Computed values

With r²SCAN, we obtain for monoclinic Ti₂Sn [P2₁/m, monoclinic] a maximum local moment m_max of 0.77 μ_B, a saturation magnetization of 0.00 T and an unsigned degree of spin polarisation at EF of 0.0 %. Experimentally, MnS2 (pyrite, Pa-3) has an ordered moment of 5 μB (for Mn). Calculations on MnS2 [Pnnm] with r²SCAN+rVV10 yield a maximum local moment m_max of 4.21 μ_B, a saturation magnetization of 0.00 T and a FM stabilisation energy against the most favourable competing order of -140 meV per magnetic atom.